Within MACE-MPA-0 (machine-learned potential), In2 N5 Sc2 Y1 (Imm2, #44) is found to have a V/N of 12.8 Å³ per atom.

As2 Ga4 P1 Sb1 (Amm2, #38) (-2% uniaxial strain along [010]) was studied in GFN1-xTB (tight binding), where its E_strain equals 2.601 meV/atom and its stress along the uniaxial loading direction (positive for tension) equals -1.703 GPa.

Within RPBE, ordered Ge₀.₂₅Si₀.₇₅ (P3m1, #156) (-1.2% biaxial strain in the (0001) plane) is found to have an E_strain of 3.947 meV/atom and a mean biaxial stress (tension positive) of -2.471 GPa.

ordered Pd₂Ge₀.₅Si₀.₅ (P-6, #174) was studied in DFT (PBEsol), where its a-axis lattice constant equals 6.564 Å, its cell length c equals 6.917 Å, its density equals 10.16 g/cm³ and its nearest-neighbor distance averaged over all atoms equals 2.478 Å.

B2 Fe1 Pt1 (Imma, #74) was studied in DFT (PBEsol), where its formation energy equals -0.16 eV atom⁻¹.

Within r2SCAN meta-GGA, an atomically thin sheet of Pt1 Se2 is found to have an average in-plane Young's modulus of the sheet of 75.60 N/m.

Within DFT (PBE), ordered CuBr₀.₅I₀.₅ (Pmc2₁, #26) (on the lattice of Cu2ClI) is found to have a bulk modulus B0 of 58 GPa.

fluorite ThO₂ was studied in r2SCAN meta-GGA, where its softest optical mode frequency at q = 0 (negative if unstable) equals 269.6 cm-1.